[DFT (r2SCAN)] BaLa2Ru (#160): E_form = -0.2 eV per atom